{"formula": "LuScAu2O6", "sg": "P2/m", "case": "+1.5% biaxial strain in the (100) plane", "xc": "hybrid DFT (HSE06)", "calculated energy gap [eV]": 1.6}
{"formula": "BaMgCu", "sg": "P-6m2", "xc": "DFT (r2SCAN)", "calculated energy gap [eV]": 0.0}
{"formula": "Ba2ZrPbO6", "sg": "Fm-3m", "case": "+1% uniaxial strain along [111]", "xc": "hybrid DFT (HSE06)", "calculated energy gap [eV]": 3.8}
{"formula": "RbBiOTe", "sg": "R3m", "xc": "hybrid DFT (HSE06)", "calculated energy gap [eV]": 1.7}
{"formula": "Ta8AlGaGe2", "sg": "P422", "case": "-1.2% biaxial strain in the (001) plane", "xc": "r2SCAN+SOC", "calculated energy gap [eV]": 0.0}
{"formula": "germanium", "sg": "Cmcm", "xc": "optB88-vdW", "calculated energy gap [eV]": 0.0}
{"formula": "HfAlC2", "sg": "P4/mmm", "case": "+2.4% uniaxial strain along [001]", "xc": "DFT (r2SCAN)", "calculated energy gap [eV]": 0.0}
{"formula": "LaPd2Si", "sg": "R-3m", "case": "on the lattice of LaPd2Ga", "xc": "DFT (r2SCAN)", "calculated energy gap [eV]": 0.0}
{"formula": "platinum pernitride", "sg": "Pa-3", "xc": "optB86b-vdW", "calculated energy gap [eV]": 1.5}
{"formula": "ZnAlSbTe", "sg": "R3m", "xc": "AK13", "calculated energy gap [eV]": 2.1}
{"formula": "MgHg2Zn3Te6", "sg": "P3m1", "case": "-3.6% uniaxial strain along [0001], other dimensions held", "xc": "hybrid DFT (HSE06)", "calculated energy gap [eV]": 1.3}
{"formula": "LaYMn2Co2Sb4", "sg": "C222", "xc": "DFT (PBEsol)", "calculated energy gap [eV]": 0.0}
{"formula": "GeSe2O8", "sg": "C2/m", "xc": "rVV10", "calculated energy gap [eV]": 2.2}
{"formula": "Tl2MgF4", "sg": "I4/mmm", "xc": "hybrid DFT (HSE06)", "calculated energy gap [eV]": 4.8}
{"formula": "ScNi4Au", "sg": "F-43m", "xc": "rVV10", "calculated energy gap [eV]": 0.0}
{"formula": "K2Li2SeTe", "sg": "P4mm", "case": "+1.2% uniaxial strain along [110]", "xc": "HISS", "calculated energy gap [eV]": 3.6}
{"formula": "Ga4In2As5Sb", "sg": "P3m1", "xc": "hybrid DFT (HSE06)", "calculated energy gap [eV]": 0.0}
{"formula": "MgIn2SnN4", "sg": "I-42m", "xc": "N12", "calculated energy gap [eV]": 0.4}
{"formula": "BeZn2CdS4", "sg": "P-42m", "xc": "HSEsol", "calculated energy gap [eV]": 3.2}
{"formula": "Cu2ZnSiS2Se2", "sg": "Fmm2", "xc": "hybrid DFT (HSE06)", "calculated energy gap [eV]": 2.0}
{"formula": "GeSiO4", "sg": "Cmmm", "case": "+3% shear strain between [001] and [100]", "xc": "DFT (r2SCAN)", "calculated energy gap [eV]": 4.0}
{"formula": "RbKF2", "sg": "R-3m", "xc": "DFT (PBEsol)", "calculated energy gap [eV]": 5.9}
{"formula": "Ti6Al2C", "sg": "P4/mmm", "case": "on the lattice of Ti6Ga2C", "xc": "HISS", "calculated energy gap [eV]": 0.0}
{"formula": "LiTlS", "sg": "P3m1", "case": "+3.38% shear strain between [0001] and [1-100]", "xc": "HSEsol", "calculated energy gap [eV]": 1.8}